Calculated properties

compound & system & theory & Pt 5d character of the excess-electron orbital in the relaxed anion [%] & Pt 6s character of the excess-electron orbital in the relaxed anion [%] & Br 4p character of the excess-electron orbital in the relaxed anion [%] & rms radius of the added electron's orbital at the anion equilibrium geometry [Å] \\
\hline
gaseous PtBr & name: platinum monobromide & ωB97M-V//ωB97X-D3(BJ) & 57 & 39 & 4 & 1.5 \\